Crystal	Space group	System	Functional	Remark	Result
(101)-oriented orthorhombic MnCoGe surface	-	slab: large	RPBE	-	adsorption energy of C by RPBE 1.92 eV; adsorption energy of O by RPBE -0.27 eV; adsorption energy of C less that of O by RPBE 2.18 eV
Mo2Ga2C	P63/mmc	(0001) surface, slab: large	RPBE	-	adsorption energy of C by RPBE 2.39 eV; adsorption energy of O by RPBE -0.39 eV; adsorption energy of C less that of O by RPBE 2.78 eV
(110)-oriented half-Heusler MgPtSb surface	F-43m	-	RPBE	-	adsorption energy of C by RPBE 3.64 eV; adsorption energy of CH3 by RPBE 0.98 eV; adsorption energy of C less that of CH3 by RPBE 2.66 eV
(001)-oriented tetragonal YTiGe surface	P4/nmm	-	RPBE	-	adsorption energy of C by RPBE 3.14 eV
(010)-oriented monoclinic Na2ZnSiO4 surface	Pc	-	RPBE	relaxed again to a volume 10% larger than its try's	adsorption energy of C by RPBE 5.86 eV
(112)-oriented tetragonal TaGa2Al surface	I4/mmm	-	RPBE	-	adsorption energy of C by RPBE 2.37 eV
tetragonal Ni8Al2P	I4/mmm	slab: large	RPBE	+2.01 eV on another face	adsorption energy of C by RPBE 0.86 eV
TaPtGa	F-43m	(210) surface	RPBE	-	adsorption energy of C by RPBE 1.27 eV
Ba2HfZrN4	Pmma	(001) surface	RPBE	-	adsorption energy of C by RPBE 2.73 eV
orthorhombic Th3AsSe2	Immm	-	RPBE	+2.86 eV on another face	adsorption energy of C by RPBE 1.14 eV
(11-2)-oriented monoclinic Mn3Ga4 surface	C2/m	-	RPBE	-	adsorption energy of C by RPBE 2.72 eV
(110)-oriented tetragonal WSi surface	P4/nmm	slab: large	RPBE	-	adsorption energy of C by RPBE 1.48 eV; adsorption energy of O by RPBE -0.72 eV; adsorption energy of C less that of O by RPBE 2.20 eV
(201)-oriented orthorhombic CaPt2As surface	Pnma	-	RPBE	-	adsorption energy of C by RPBE 2.82 eV
(001)-oriented tetragonal BaRu2Ge2 surface	I4/mmm	slab: large	RPBE	-	adsorption energy of C by RPBE 2.64 eV; adsorption energy of O by RPBE -0.27 eV; adsorption energy of C less that of O by RPBE 2.91 eV
(001)-oriented monoclinic V3Ni10Zn surface	C2/m	-	RPBE	-	adsorption energy of C by RPBE 1.76 eV; adsorption energy of OH by RPBE -0.06 eV; adsorption energy of C less that of OH by RPBE 1.82 eV
(111)-oriented cubic ZrCu4Al surface	F-43m	-	RPBE	-	adsorption energy of C by RPBE 2.87 eV
Heusler Pd2MnGe	Fm-3m	(110) surface	RPBE	-	adsorption energy of C by RPBE 2.49 eV; adsorption energy of CH3 by RPBE 0.96 eV; adsorption energy of C less that of CH3 by RPBE 1.53 eV
(201)-oriented orthorhombic ThRh2As surface	Pnma	-	RPBE	-	adsorption energy of C by RPBE 2.66 eV
(104)-oriented tetragonal Pt4Zn3Al surface	P4/mmm	slab: large	RPBE	-	adsorption energy of C by RPBE 3.34 eV; adsorption energy of O by RPBE -0.28 eV; adsorption energy of C less that of O by RPBE 3.62 eV
(010)-oriented monoclinic Ag2CdSiSe3S surface	Cm	-	RPBE	relaxed again to a volume 9% larger than its try's	adsorption energy of C by RPBE 4.28 eV